We ran transition-state theory on HSE06-D3(BJ)//r2SCAN+rVV10 on (cyclopentadienyl)trimethoxohafnium adsorbed on Cu₂O(100) model of the Cu native oxide, with 5.6 bridging OH sites per nm² (1.43 nm² cell, gas at 10 Pa) (remark: not checked against measurements) and found that its log10(equilibrium coverage) of the molecularly adsorbed species at 250 °C, as a fraction of sites and with reactions neglected is -5.7.
When an interstitial N₂ molecule in a-InZnO with In:Zn = 1:5 (at a site beside a void where it rests at charge 0 as an N2 molecule, with N bonded to Zn at 2.26 Å, and N bonded to Zn at 2.44 Å, Fermi level at the conduction band minimum, against N2 gas) is calculated with r²SCAN (remark: a learned potential made the glass; not checked against measurements; without dispersion; one site in one model; includes a lasting rearrangement of the glass), the formation energy in charge state 0 is 1.32 eV.
When the reaction [CHO2]* + HfCp(NMe2)3 → NMe2* + [CHO2]Hf(C5H5)(NMe2)2* (HfCp(NMe2)3 = (cyclopentadienyl)tris(dimethylamido)hafnium) at a full inhibitor layer of HCOOH (bound by HCOOH → CHO2* + ½ H2; 7.4 per nm²) on clean W(110) surface (1.48 nm² cell, gas at 10 Pa) is calculated with transition-state theory on rev-vdW-DF2//r2SCAN+rVV10 (remark: not checked against measurements; from a constrained structure, not a true saddle; the final products' energy is unknown; with estimated vibrations), the lg(r_net / s⁻¹) per site, competing pathways excluded, T = 150 °C is -60.3, the lg(r_net / s⁻¹) per site, competing pathways excluded, T = 250 °C is -50.2 and the lg(r_net / s⁻¹) per site, competing pathways excluded, T = 350 °C is -43.2.
When the gas-phase dissociation Al(NEtMe2) → Al + NEtMe2 is calculated with CCSD(T)//ωB97X-D3(BJ) (remark: not checked against measurements), the energy required to break the bond at T = 0 K is 0.66 eV.
When the Si-Si cleavage step of SiGe etching by aqueous HF (modeled with the SiH₂(OH)-Si(SiH₃)(GeH₃)₂ cluster) (3 further explicit waters, etchant at 1 mol/L, associative path) is calculated with ωB97M-V/C-PCM//B3LYP-D4 (remark: this method missed its lab check), the activation free energy at 25 °C (largest rise from the reactants or any earlier minimum) is 67.9 kJ mol⁻¹ and the log10 of the reaction rate per bond in 1/s from the Eyring equation at 25 °C with 1 M etchant is 0.9.
We ran r2SCAN+rVV10//rev-vdW-DF2 on HCN/MoSi₂(110) (tetragonal phase, Mo/Si-terminated) (remark: the same calculation in rev-vdW-DF2 missed its lab check on binding energies) and found that its harmonic Gibbs free energy of adsorption at 10 Pa and 200 °C is -1.08 eV, its harmonic Gibbs free energy of adsorption at 10 Pa and 300 °C is -0.81 eV and its harmonic Gibbs free energy of adsorption at 10 Pa and 400 °C is -0.55 eV.
When an In atom (bonded to 6 O; 3.89 Å from the defect) at an O vacancy (charge 0; the missing O was bonded to 3 In; nearest metals In at 1.7 Å, In at 2.0 Å, In at 2.6 Å, In at 3.8 Å and In at 3.8 Å) in In₂O₃ with an amorphous structure is calculated with r²SCAN (remark: not checked against measurements; a learned potential made the glass; it may ionize in a larger cell; with the core hole its sign may differ), the initial-state In 1s core-level binding energy shift relative to the In average in the defect-free film is -0.12 eV and the initial-state contribution to the In 1s binding energy shift, referenced to the same atom with no defect present is -0.09 eV.
When the P-N pair (PSi–NO) in alpha-quartz SiO₂ (charge +1, spin 1/2, about C1 symmetry, nucleus: Si with 3 O at 1.60 Å and 1 N at 1.75 Å, 1.75 Å from the atom with the most spin) is calculated with PBEsol on HSE06 geometries, the N↑ − N↓ in the atom's Voronoi cell is -0.001 electrons.
When O at a vacancy trap site in Cu [Fm3̄m, #225] (vacancies in equilibrium, under 1 bar of O2, if no compound forms) is calculated with r²SCAN (remark: not checked against measurements), the log10 of the oxygen solubility (atoms per host atom) at 100 °C is -7.9, the log10 of the oxygen solubility (atoms per host atom) at 400 °C is -5.8 and the log10 of the oxygen solubility (atoms per host atom) at 800 °C is -4.8.
When the gas-phase reaction HCl + cyclo[OSiH2OSiH2OSiH2OSiH2] → HOSiH2OSiH2OSiH2OSiH2Cl (second reactant: a molecular model of a siloxane ring of four Si; surface modeled: silica) is calculated with transition-state theory with Eckart tunneling on CCSD(T)//ωB97X-D3(BJ) (remark: not checked against measurements; part of the path wasn't followed, so the barrier may be higher), the log10 k_HPL at 100 °C (k in cm³/molecule/s) is -26.5, the log10 k_HPL at 200 °C (k in cm³/molecule/s) is -23.6, the log10 k_HPL at 300 °C (k in cm³/molecule/s) is -21.8 and the log10 k_HPL at 400 °C (k in cm³/molecule/s) is -20.4.
We ran ωB97X-D3(BJ) on gaseous Se(OH)(OMe)⁻ (doublet, anion of: hydroxo(methoxo)selenium) and found that its zero point energy (ZPE) is 1.443 eV, its lowest harmonic vibrational frequency is 58 cm-1 and its maximum harmonic wavenumber ν̃_max is 3869 cm-1.
We ran r2SCAN with semicore states on an O atom (bonded to 1 In, 1 Ga and 1 Zn at 1.84 to 2.07 Å) in low-density a-InGaZnO₄ model with ρ = 5.24 g·cm⁻³ (defect-free, quenched sample 8) (remark: such values missed their lab check; a learned potential made the glass) and found that its ¹⁷O quadrupole coupling C_Q (eQV_zz/h) is 4.69 MHz.
We ran r2SCAN+rVV10 on antipolar orthorhombic (Pbca) ZrO₂ doped with 9.38 cat.% Ti (stress-free, one quasi-random Zr29Ti3O64 cell) and found that its Ti effective coordination number is 6.4, its mean bond distance of Ti to its bonded neighbours is 2.043 Å, its Zr effective coordination number is 6.8, its mean bond distance of Zr to its bonded neighbours is 2.146 Å, its O effective coordination number is 3.4 and its mean bond distance of O to its bonded neighbours is 2.131 Å.
We ran r2SCAN on r2SCAN+rVV10 geometries on one Kr atom in amorphous-phase HfO₂ (at one cell's lowest site, centred 2.45 Å from the nearest atom of the undisturbed glass, closest contact Kr to O 2.68 Å) (remark: not checked against measurements; a learned potential made the glass) and found that its solution energy (relative to the free gas, negative if bound) is 1.71 eV.
We ran ωB97M-V//PBE0-D3(BJ) on the gas-phase reaction HfCp(NMe2)3 + H2O → HfCp(NMe2)2(OH) + HNMe2 (remark: not checked against measurements; the reactants first form a complex; the barrier from the reactants' complex may be much higher) and found that its apparent enthalpy barrier of the single step at 298 K, relative to infinitely separated reactants is -12.2 kJ mol⁻¹, its one-step Gibbs activation energy at 298 K and 1 bar with respect to the free reactants is 40 kJ mol⁻¹, its one-step Gibbs activation energy at 500 K and 1 bar with respect to the free reactants is 75 kJ mol⁻¹ and its one-step Gibbs activation energy at 700 K and 1 bar with respect to the free reactants is 109 kJ mol⁻¹.
When rutile TiO₂ with 2 Ti replaced by Sc and 2 by Sb in a supercell of 8 formula units (lowest arrangement found, stress-free, space group C2/m, the ideal rutile cell's axes a ≤ b) is calculated with r2SCAN+rVV10 (remark: this method missed its lab check; undoped rutile TiO2 comes out much too soft), the ω_soft (E ∥ a) is 117 cm-1, the soft-mode frequency along the b axis is 117 cm-1, the soft-mode frequency (E ∥ c) is 270 cm-1, the a-axis soft-mode contribution normalized to the a-axis ionic dielectric constant is 0.11, the fractional soft-mode contribution to ε_ion along b is 0.11 and the fraction of the c-axis ionic permittivity due to the soft mode is 0.11.
We ran HSE06-D3(BJ)//r2SCAN+rVV10 on the reaction Si2H6(g) → Si2H5* + H* (dissociative adsorption; Si2H5 goes to the Ge atom and H to the Si atom) at neighbouring atoms of two dimers in one row (bare Si and bare Ge) on clean Si(001)-2×1 (2.36 nm² cell) (remark: not checked against measurements) and found that its E_ads before reaction (negative = bound) is -0.81 eV.
When aqueous [Mn(NH3)3(OH)(H2O)]⁺ (trigonal bipyramidal, sextet) is calculated with ωB97M-V/SMD//B3LYP-D4 with no outer waters, the lowest Wiberg bond order from Mn to ammonia is 0.18, the highest Wiberg bond order from Mn to ammonia is 0.20, the manganese–hydroxo Wiberg bond order (WBO) is 0.34 and the Mn–OH₂ bond order (Wiberg) is 0.10.
We ran r²SCAN on NiAl [Pm-3m] (in biaxial tension in (100), equal strains in the plane, free along its normal) (remark: past the first instability in r2SCAN) and found that its average in-plane true stress at 20% biaxial strain is 30.0 GPa, its average in-plane true stress at 22% biaxial strain is 30.6 GPa, its average in-plane true stress at 24% biaxial strain is 30.8 GPa, its average in-plane true stress at 26% biaxial strain is 30.6 GPa and its average in-plane true stress at 28% biaxial strain is 30.1 GPa.
We ran PBEsol ΔSCF on r2SCAN+rVV10 geometries on a surface N atom (bonded to 3 Al, and to Al of the adsorbate; level with the adsorbate-free surface's top heavy atom; one of 2 alike) beside reacted AlMe3 (split into C2H6Al (on Al and N) and CH3 (on Al)) on pristine AlN(101̄0) (coverage 1.08 per nm²) (remark: its lab check passed, but had no case like this; other products may be lower) and found that its N 1s binding energy (referenced to the vacuum level of the adsorbate-free surface, calibrated to one measured line) is 401.22 eV and its N 1s BE shift from the substrate signal is -0.13 eV.
We ran RPBE//r2SCAN+rVV10 on the removal of one surface atom as H2O(g) on initially bare α-Al2O3(0001), after adsorbing 5.1 HCl per nm² (1.37 nm² cell) (remark: not checked against measurements; an upper bound) and found that its lowest removal energy found among the sites, with any ligands supplied by the surface is 1.46 eV.
When interstitial H next to interstitial N in wurtzite GaN [P63mc] (charge +1, spin 1/2, about C1 symmetry, nucleus: Ga with 4 N at 1.91 to 1.92 Å, 1.91 Å from the atom with the most spin) is calculated with HSE06 (remark: the isotropic part lacks core polarization), the isotropic hyperfine parameter a(⁶⁹Ga) is -67.5 MHz and the dipolar hyperfine coupling T(⁶⁹Ga) (A∥ = A_iso + 2T) is -1.83 MHz.
When a C atom (bonded to H and 2 C, and to Si of the surface) of intact adsorbed Pt(MeCp)Me3 on bare Si(100), with buckled dimers (p(2×2)) (coverage 0.85 per nm²) is calculated with HSE06 ΔSCF on r2SCAN+rVV10 geometries (remark: its lab check passed, but had no case like this; partly dissociated, with a bond stretched by over 18%; at best metastable, as a reacted form is lower), the C 1s binding energy (referenced to the vacuum level of the adsorbate-free surface, calibrated to one measured line) is 289.54 eV.
We ran HSE06 on r2SCAN geometries on an O atom (bonded to 4 Zn; 3.67 Å from the defect) at an O vacancy holding one H (charge +1; as H on metal; the missing O was bonded to 1 Ga and 3 Zn; nearest metals Zn at 1.8 Å, Zn at 1.9 Å, Zn at 2.3 Å, Ga at 2.8 Å and Zn at 3.3 Å) in amorphous InGaZnO_x (In/Ga/Zn molar ratio 1/3/6) (remark: such values missed their lab check; a learned potential made the glass) and found that its ¹⁷O quadrupole coupling C_Q (eQV_zz/h) is 2.72 MHz.